DFT results

Formula  Space group  Theory  Result
AgAuSe4  #11  r2SCAN+rVV10  ⟨q_Bader⟩(Ag) 0.33 e; ⟨q_Bader⟩(Au) 0.16 e; ⟨q_Bader⟩(Se) -0.12 e
La4NiGe2  P21/m  r²SCAN  ⟨q_Bader⟩(La) 1.14 e; ⟨q_Bader⟩(Ni) -1.11 e; ⟨q_Bader⟩(Ge) -1.73 e
Br6Li4Zn  #9  r2SCAN+rVV10  ⟨q_Bader⟩(Li) 0.91 e; ⟨q_Bader⟩(Zn) 1.00 e; ⟨q_Bader⟩(Br) -0.77 e
AlNaP2S6  #43  r²SCAN  ⟨q_Bader⟩(Na) 0.87 e; ⟨q_Bader⟩(Al) 2.36 e; ⟨q_Bader⟩(P) 1.31 e; ⟨q_Bader⟩(S) -0.97 e
AuPt2Ti  #59  r²SCAN  ⟨q_Bader⟩(Ti) 1.67 e; ⟨q_Bader⟩(Pt) -0.63 e; ⟨q_Bader⟩(Au) -0.41 e
InMoPd6  #123  r²SCAN  ⟨q_Bader⟩(Mo) 1.05 e; ⟨q_Bader⟩(Pd) -0.31 e; ⟨q_Bader⟩(In) 0.80 e
PSeY  #62  r²SCAN  ⟨q_Bader⟩(Y) 1.90 e; ⟨q_Bader⟩(P) -0.62 e; ⟨q_Bader⟩(Se) -1.28 e
AuCuZn  #107  r²SCAN  ⟨q_Bader⟩(Cu) 0.13 e; ⟨q_Bader⟩(Au) -0.59 e; ⟨q_Bader⟩(Zn) 0.46 e
AuLa4Pd12  #229  r²SCAN  ⟨q_Bader⟩(La) 1.57 e; ⟨q_Bader⟩(Pd) -0.48 e; ⟨q_Bader⟩(Au) -0.57 e
Ce2K2PuSe6  #12  r2SCAN+rVV10  ⟨q_Bader⟩(K) 0.81 e; ⟨q_Bader⟩(Ce) 1.85 e; ⟨q_Bader⟩(Pu) 1.80 e; ⟨q_Bader⟩(Se) -1.19 e
SrSnO3  C2/c  r²SCAN  ⟨q_Bader⟩(Sr) 1.63 e; ⟨q_Bader⟩(Sn) 2.49 e; ⟨q_Bader⟩(O) -1.37 e
AgAtIn2Po3  #8  r2SCAN+rVV10  ⟨q_Bader⟩(Ag) 0.08 e; ⟨q_Bader⟩(In) 0.67 e; ⟨q_Bader⟩(Po) -0.36 e; ⟨q_Bader⟩(At) -0.35 e
NaBa2Ni3O6  C2/m  r2SCAN+U  ⟨q_Bader⟩(Na) 0.86 e; ⟨q_Bader⟩(Ba) 1.61 e; ⟨q_Bader⟩(Ni) 0.99 e; ⟨q_Bader⟩(O) -1.17 e
CoK2O10P2W  #92  r2SCAN+U  ⟨q_Bader⟩(K) 0.89 e; ⟨q_Bader⟩(Co) 1.50 e; ⟨q_Bader⟩(W) 3.21 e; ⟨q_Bader⟩(P) 3.88 e; ⟨q_Bader⟩(O) -1.42 e
AgPt2Sn  #225  r²SCAN  ⟨q_Bader⟩(Pt) -0.62 e; ⟨q_Bader⟩(Ag) 0.21 e; ⟨q_Bader⟩(Sn) 1.03 e
FeInO6Pt  #102  r2SCAN+U  ⟨q_Bader⟩(Fe) 1.97 e; ⟨q_Bader⟩(Pt) 2.01 e; ⟨q_Bader⟩(In) 2.03 e; ⟨q_Bader⟩(O) -1.00 e